Computed values

Task: estimate the r²SCAN+rVV10 result for the reaction BH* → B* + H* (decomposition of an adsorbed fragment; the group's H moves to a surface Ge atom that is three or more bonds from its site) bridging neighbouring atoms of two dimers in one row (Ge and Ge) on otherwise clean Si(001)-2×1, with its top layer of Ge (2.36 nm² cell) (remark: a state with two lone dangling bonds may have a lower, spin-polarized form; its electronic state is in doubt; the reference surface relaxed to a lower form; the surface rearranged as it relaxed).
Answer: zero-point vibrational energy (ZPVE) correction to the reaction energy -0.04 eV

Q: What does RPBE on r²SCAN geometries give for vacancy-mediated migration of silver in titanium disilicide (space group No. 70) (substitutional on the Ti site, paired with a Ti vacancy, a < b < c setting, chemical potentials limited by the elemental phases or spontaneous vacancy formation, competing compounds neglected) (remark: the same calculation in r2SCAN missed its lab check; an upper bound; diffusion in real samples may be far faster)?
A: The diffusion activation energy at the equilibrium vacancy concentration under Ti-rich conditions is 7.31 eV and the diffusion activation energy at the equilibrium vacancy concentration under Si-rich conditions is 5.77 eV.

Q: What does r²SCAN on r²SCAN+rVV10 geometries give for a surface Hf atom (bonded to 6 O; 1.7 Å below the adsorbate-free surface's top heavy atom) beside reacted SiMe3Cl (split into C3H9Si (on N) and Cl (on Hf)) on aminated (001)-oriented monoclinic HfO2 with surface densities of 3.8 nm⁻² for bridging NH2 and 3.8 nm⁻² for bridging OH (surface coverage 0.95 nm⁻²) (remark: the surface is metastable, as it has a lower form; other products may be lower)?
A: The atoms-in-molecules (AIM) charge on Hf in the ground state is 2.62 e and the Bader charge of Hf with the core hole (hole charge included) is 2.77 e.

Q: What does r²SCAN ΔSCF on r²SCAN+rVV10 geometries give for an N atom (bonded to H, and to 3 Cu of the surface) of intact adsorbed NH on clean Cu(111) surface (surface coverage 1.14 nm⁻²)?
A: The N 1s binding energy (referenced to the Fermi level, calibrated to one measured line) is 396.33 eV.

Task: estimate the PBE0-D3(BJ)//ωB97X-D3(BJ) result for the gas-phase dissociative ionization e⁻ + InMe2(Me-amd) → InMe2⁺ + Me-amd + 2 e⁻ (Me-amd: N,N'-dimethylacetamidinato) (remark: not checked against measurements).
Answer: thermochemical threshold at 0 K 9.29 eV

Task: estimate the rev-vdW-DF2 result for the reaction SiHCl* → SiCl* + H* on Ni(111) (remark: this method missed its lab check; the saddle is mainly another motion than the bond's breaking).
Answer: activation energy from the adsorbed reactant 0.08 eV

Q: What does rev-vdW-DF2//r²SCAN+rVV10 give for HfCl4 adsorbed on a full inhibitor layer of (dimethylamino)trimethylsilane (bound by SiMe3(NMe2) + H* → SiC3H9* + C2H7N; 3.4 per nm²) on a-TiO2 with an OH site density of 4.1 sites/nm² (A = 1.46 nm² per cell) (remark: not checked against measurements; it binds more strongly between the inhibitors; one patch of a glass that a learned potential made)?
A: The adsorption energy of the intact molecule, negative when bound is -0.41 eV.

Task: estimate the r2SCAN meta-GGA result for a Ga atom (bonded to 4 O; to 5 O without the defect; 2.23 Å from the defect) at an O vacancy holding two H (charge 0; as two H on metals; the missing O was bonded to 2 Ga and 1 Zn; nearest metals Zn at 1.8 Å, Ga at 2.0 Å, Ga at 2.2 Å, In at 3.6 Å and Zn at 3.7 Å) in amorphous InGaZnO4 quenched at 270 K/ps (remark: such values missed their lab check; a learned potential made the glass; includes a lasting rearrangement of the glass).
Answer: ⁷¹Ga C_Q 29.1 MHz and electric field gradient asymmetry parameter 0.74